Simulation summary

When an In atom (bonded to 5 O at 2.05 to 2.20 Å) in amorphous InGaZnO4 (cooled at 270 K/ps) (defect-free, quenched sample 1) is calculated with HSE06 on r2SCAN geometries (remark: such values missed their lab check, which had only other elements; a learned potential made the glass; the sign means little, as η is near 1), the QCC C_Q for In-115 is 190 MHz.